Calculated properties

| Crystal | Symmetry | Case | Theory | ΔEf [eV] |
|---|---|---|---|---|
| pyrite-type CdSe2 | Pa-3 | neutral Se-on-Cd antisite defect, 24-atom simulation cell, Se-rich chemical potentials | r2SCAN | 2.3 |